{"formula": "SiO2 on the polar faces of 4H-SiC", "case": "interstitial C (charge 0; spin moment 2 μB; 4.2 Å into the 4H-SiC from the interface at the Si face (0001) of 4H-SiC; nearest its centre are C at 0.0 Å, C at 1.4 Å and Si at 1.8 Å) in a stack", "xc": "PBEsol on HSE06 geometries", "remark": "atoms' shifts narrowly missed their lab check; one small model of the interface", "defect-induced C 1s XPS binding energy shift in the initial-state approximation, averaged over 2 atoms located 3.0 Å from the center of the defect [eV]": -0.02, "defect-induced C 1s XPS binding energy shift in the initial-state approximation, averaged over 2 atoms located 3.1 Å from the center of the defect [eV]": 0.19, "initial-state Si 2p BE with the defect minus that without it, for one atom 3.1 Å from the defect center [eV]": 0.00, "initial-state Si 2p BE with the defect minus that without it, for one atom 3.2 Å from the defect center [eV]": -0.04, "initial-state C 1s BE with the defect minus that without it, for one atom 3.2 Å from the defect center [eV]": 0.22, "initial-state Si 2p BE with the defect minus that without it, for one atom 3.4 Å from the defect center [eV]": 0.06}